Calculated properties

| Formula | Space group | Case | Method | Remark | Result | measured |
|---|---|---|---|---|---|---|
| Sr2Fe2OSe2F2 | I4/mmm | neutral Fe vacancy, 36-atom cell | DFT (r2SCAN) | - | density of states within about 0.4 eV of the Fermi level 0.191 states/eV per atom; spin polarisation near the Fermi level -90.16 %; net spin moment of the cell 30 μB; largest spin moment on one atom 3.629 μB | - |
| LaCu<sub>2</sub>Al<sub>3</sub> | P6/mmm | - | r2SCAN-L | - | density of states within about 0.4 eV of the Fermi level 0.314 states/eV per atom | - |
| ScGe | Cmcm | substitutional As on the Ge site, 12.5% As-doped | DFT (PBEsol) | - | density of states within about 0.4 eV of the Fermi level 0.483 states/eV per atom | - |
| zinc-blende BeSe | F-43m | - | DFT (r2SCAN) | - | lattice constant a 5.168 Å | a = 5.11 Å (zincblende) |
| Al<sub>3</sub>PAs<sub>2</sub> | C2 | (100) facet, t<sub>film</sub> = 5.9 Å | DFT-LDA | - | computed band gap 0.27 eV | - |
| Sc<sub>3</sub>Te<sub>2</sub>Se<sub>2</sub> | C2/m | - | DFT (PBEsol) | - | energy of formation -1.51 eV per atom | - |
| NbW3S2Se6 | Imm2 | Ga substituting for W (next to 6 Se), 1 in 6 | HSE06+D3(BJ) | - | density of states within about 0.4 eV of the Fermi level 0.361 states/eV per atom | - |
| Fr<sub>4</sub>HfTe<sub>4</sub> | I-42m | - | DFT (r2SCAN) | - | energy of formation -1.22 eV per atom | - |
| V<sub>8</sub>Mo | I4/mmm | (100) facet, t<sub>film</sub> = 4.5 Å | r2SCAN+SOC | - | work function 3.76 eV | - |
| NbWMo<sub>4</sub> | Cmm2 | (010) facet, t<sub>film</sub> = 4.5 Å | HSE12s+SOC | - | work function 4.56 eV | - |
| Ti<sub>2</sub>MnIr<sub>2</sub>NiAl<sub>2</sub> | P-4m2 | substitutional Au on the Ir site (site 1 of 2), 1 out of 8 | DFT (PBEsol) | - | substitution energy 1.61 eV | - |
| double half-Heusler Ti<sub>2</sub>Ni<sub>2</sub>InSb | - | - | DFT (PBEsol) | doubtful | mean electron mass 0.70 electron masses | - |
| LaYNi<sub>2</sub>O<sub>5</sub> | Pm | - | r2SCAN+rVV10 | - | mean electron mass 2.21 electron masses | - |
| ScBiTe<sub>3</sub> | R3m | nanosheet, 2 monolayers | rVV10 | - | cleavage energy 0.55 J/m² | - |
| La<sub>2</sub>AlSi | Pmc2<sub>1</sub> | (010) facet, t<sub>film</sub> = 6.1 Å | r2SCAN+rVV10+SOC | - | surface energy 1.21 J/m² | - |
| Rb<sub>2</sub>ScSbTe<sub>4</sub> | P2/m | - | DFT (r2SCAN) | - | shear modulus (Hill average) 18.34 GPa; Young's modulus (Hill average) 45.83 GPa; Poisson's ratio (Hill average) 0.249; longitudinal speed of sound in a polycrystal 3.357 km/s; transverse speed of sound in a polycrystal 1.940 km/s; elastic Debye temperature 194.0 K | - |